Computed values

AgCd$_{2}$LuSe$_{4}$ [P3m1]; HSE; calculated electronic band gap 1.76 eV
Bi$_{2}$O$_{4}$TeTh [P4/mmm]; r²SCAN; shear modulus of elasticity 37 GPa; Young modulus 99 GPa
BaBr$_{4}$Cd$_{2}$I$_{2}$ [I4/mmm]; r2SCAN+rVV10 (remark: without LO-TO splitting); highest optical phonon frequency at Γ 190 cm-1
AlCs$_{2}$F$_{6}$Li [R-3m]; BSE on r2SCAN; linear dichroism in Li K-edge XAS 20.600 Mb; BSE core-exciton binding energy of the first Li K-edge peak 3.3 eV
KCaF3 [Pnma]; r²SCAN; ε$_{∞}$ (r2SCAN) 2.01
SSeTa [P6$_{3}$mc]; r²SCAN; solar-weighted absorptance of a planar surface 69 %; quasi-static Q$_{LSPR}$ (−ε$_{1}$/ε$_{2}$) at 633 nm 0.00; R(633 nm) 24 %; daylight transmittance at a film thickness of 10 nm 71 %
CN [Pnnm]; r²SCAN; ε$_{∞}$ 5.05; frequency of the lowest-lying optic mode at the zone centre 298 cm-1; wavenumber of the highest vibrational mode at the Brillouin zone center with TO–LO splitting 1413 cm-1; average polar-mode frequency ⟨ω⟩ 845 cm-1
ordered Ba$_{0.5}$Sr$_{0.5}$ [Cmmm]; r²SCAN; average volume per atom 60.0 Å3/atom